Calculated properties

According to HSE06 on r2SCAN geometries, a Ga atom (bonded to 4 O; 3.66 Å from the defect) at interstitial H (charge -1; as H on metal; nearest metals Zn at 1.7 Å, In at 2.0 Å, Zn at 2.1 Å, Ga at 2.7 Å and Ga at 3.4 Å) in a-InGaZnO4 (cooling rate 270 K/ps) (remark: such values missed their lab check; a learned potential made the glass; usually not the lowest form at this charge) has a C_Q(⁷¹Ga) of -18.0 MHz.